DFT results

Within HSE06, orthorhombic NbW4Mo (Cmm2) is found to have a density of states N(E) averaged over approximately E_F ± 0.2 eV of 0.355 states/eV per atom.
Ag substituting for In in AuIn2 (Fm-3m) (6.25% Ag) was studied in PBEsol, where its density of states N(E) averaged over approximately E_F ± 0.4 eV equals 0.341 states/eV per atom.
the monoclinic Cs2PbSbH(010) surface (P2_1/m) (13.9 Å film) was studied in rMS-RPBEl, where its electron affinity (EA) equals 2.36 eV.
Experimentally, undoped GeS (Pnma) has a band gap of 1.6 eV. Ru substituting for Ge in orthorhombic germanium monosulfide (1 in 16) was studied in sX-LDA, where its calculated max. energy gap near E_F equals 1.464 eV and its calculated energy of the lowest unoccupied state relative to the highest occupied state equals 1.464 eV.
Within r2SCAN, the orthorhombic Sc6FeZn5(001) surface (Immm) (13.7 Å film) is found to have a mean nearest-neighbour distance of 2.762 Å, a geometric slab thickness excluding atomic radii of 11.42 Å and a minimum atomic pair distance r_min of 2.631 Å.
Within HSE06, Ca substituting for K in rhombohedral KBa2O6I (R-3) (1 in 4) is found to have a calculated max. energy gap near E_F of 4.152 eV and a calculated energy of the lowest unoccupied state relative to the highest occupied state of 0.000 eV.
Within PBEsol+DMFT, Sn substituting for Si (next to 1 Mo, 5 Pt and 2 Si) in orthorhombic MoPt2Si3 (Pmc2_1) (1 in 12) is found to have a largest persistent d-electron local moment in the paramagnet of 0.083 μ_B and a maximum instantaneous local moment of a d shell of 1.688 μ_B.
the tetragonal Ta2NbSi2(100) surface (P4/mbm) (10.0 Å film) was studied in PBEsol, where its γ_surf equals 2.71 J m⁻².
Within PBEsol, tetragonal V4Ru3Co (P4/mmm) is found to have a magnetic moment of 0.17 μB per atom.
orthorhombic MgAl3Sc2Cd2 (Immm) was studied in r2SCAN, where its ΔH_f equals -0.27 eV per atom.
Within OFR2, cubic Sc2IrCo (Fm-3m) is found to have a density of states N(E) averaged over approximately E_F ± 0.4 eV of 0.396 states/eV per atom, a spin polarization around the Fermi energy of 6.62 % and a maximum local spin moment of 0.961 μ_B.
Within PET-OMat-S (machine-learned potential), orthorhombic V6Co5Ir (Immm) is found to have a Debye temperature Θ_D from the average sound velocity of 329.9 K.
the orthorhombic Bi2SSe2(010) surface (Pnma) (4.1 Å film) was studied in HSE06, where its calculated VBM–CBM gap equals 2.23 eV.
Within HSEsol, hexagonal DyCuAl (P-62m) is found to have a calculated VBM–CBM gap of 0.00 eV.
tetragonal Pt2Cu3 (P4_2/m) was studied in r2SCAN+SOC, where its ΔH_f equals -0.11 eV per atom.
Within PBEsol, P substituting for Te (site 1 of 2) in monoclinic Cu2CdGeSTe3 (Cm) (1 in 12) is found to have a substitution energy of 0.51 eV.
the tetragonal RbLiWO4(100) surface (I-4) (11.5 Å film) was studied in SG4, where its electron affinity (EA) equals 1.65 eV.
Within HSE06+D3, a 2D slab of monoclinic WMoSSe3 (P2/m) (2 layers) is found to have a calculated minimum direct band gap of 1.925 eV.
Within LDA, a neutral N monovacancy (next to 5 Mo and 1 V) in orthorhombic Ti2VMo5N4 (Pmm2) (24-atom cell) is found to have a density of states N(E) averaged over approximately E_F ± 0.4 eV of 0.601 states/eV per atom.
Ga substituting for Sn in Cu2HgSnS4 (I-42m) (1 in 4) was studied in PBEsol, where its substitution energy equals -0.59 eV.
Within SG4, Ba3Bi4O12 (Im-3) is found to have a density of states N(E) averaged over approximately E_F ± 0.4 eV of 0.086 states/eV per atom.
the tetragonal PdAsO4(110) surface (I4_1md) (6.9 Å film) was studied in LDA, where its work function equals 7.47 eV.
The (110) surface of CoNiGeSi (Pmm2) (8.9 Å film) was studied in PBEsol, where its work function equals 4.85 eV.
Within r2SCAN, the tetragonal Ba2SrMg(110) surface (P4mm) (6.0 Å film) is found to have a mean nearest-neighbour distance of 3.718 Å, a geometric slab thickness excluding atomic radii of 3.221 Å and a minimum atomic pair distance r_min of 3.425 Å.